Compound & Symmetry & Theory & Shear modulus [GPa] & Young's modulus [GPa] \\
\hline
BiCs3Se4 & P21/c & r2SCAN+rVV10 & 7 & 18 \\
Ni2PtS & I4/mmm & r2SCAN & 30 & 74 \\
RuYSi2 & Cmcm & r2SCAN & 75 & 190 \\
Ta3Bi7O18 & P1 & r2SCAN & 49 & 122 \\